Simulation summary

DFT-PBE run on Ni₂Pd₂SeSTe₂ (P3m1, #156), 2 + 2 superlattice finished: calculated electronic band gap = 0.00 eV